We ran WC on Zn2Sn2S3Se [Cm] and found that its directionally averaged hole effective mass (harmonic mean) is 0.845 m_0. When Pb3HfTi2O9 [P4mm] is calculated with PBEsol, the directionally averaged hole effective mass (harmonic mean) is 0.498 m_0, the isotropic shear modulus μ (Hill approximation) is 33.74 GPa, the E_VRH is 91.96 GPa, the C11 is 247.8 GPa and the C12 is 100.3 GPa. We ran r2SCAN on Mg3Cd3Se5Te [P3m1] and found that its directionally averaged hole effective mass (harmonic mean) is 0.374 m_0. We ran PBEsol on CuGa3P2S2 [P-4m2] and found that its directionally averaged hole effective mass (harmonic mean) is 0.317 m_0, its isotropic shear modulus μ (Hill approximation) is 43.88 GPa, its E_VRH is 112.5 GPa, its C11 is 157.2 GPa and its C12 is 35.97 GPa. When ScHfTaO6 [P42nm] is calculated with PBEsol, the directionally averaged hole effective mass (harmonic mean) is 2.101 m_0, the isotropic shear modulus μ (Hill approximation) is 99.76 GPa, the E_VRH is 258.9 GPa, the C11 is 268.7 GPa and the C12 is 188.4 GPa. We ran PBEsol on CsRbK2Au2Sb2 [Pm] (remark: doubtful) and found that its directionally averaged hole effective mass (harmonic mean) is 1.427 m_0. We ran PBEsol on Ca2Zr2PbGeO10 [P1] (remark: doubtful) and found that its directionally averaged hole effective mass (harmonic mean) is 3.032 m_0. When RbScCdF6 [P312] is calculated with r2SCAN (remark: doubtful), the directionally averaged hole effective mass (harmonic mean) is 7.580 m_0.